Simulation summary

[r²SCAN] Al2 C1 Ta3 in P4_132: intrinsic resistivity at 300 K = 70.0 μΩ·cm
[r²SCAN] Al3 Ir1 in P6_3/mmc: intrinsic resistivity at 300 K = 26.0 μΩ·cm
[PBEsol + SOC] hafnium dodecaboride in Fm-3m: intrinsic resistivity at 300 K = 20.0 μΩ·cm
[r²SCAN] Cd1 Lu1 Ni4 in F-43m: intrinsic resistivity at 300 K = 11.0 μΩ·cm
[PBEsol + SOC] Cd1 Li2 Sn1 in Fm-3m: intrinsic resistivity at 300 K = 20.0 μΩ·cm
[r²SCAN] P1 Pd1 Ru1 in F-43m: intrinsic resistivity at 300 K = 5.3 μΩ·cm
[PBEsol + SOC] Hf2 Ir1 V3 in R-3m: intrinsic resistivity at 300 K = 23.0 μΩ·cm
[PBEsol] B1 Co1 Fe1 in Fmmm: intrinsic resistivity at 300 K = 16.0 μΩ·cm
[r²SCAN] Mo2 Nb3 Ta2 in R-3m: intrinsic resistivity at 300 K = 16.0 μΩ·cm
[r²SCAN] Al3 Zr2 in Fdd2: intrinsic resistivity at 300 K = 36.0 μΩ·cm
[r²SCAN] cubic Laves phase LaPt2: intrinsic resistivity at 300 K = 28.0 μΩ·cm
[r²SCAN] Ge1 N1 Ti2 in P6_3/mmc: intrinsic resistivity at 300 K = 19.0 μΩ·cm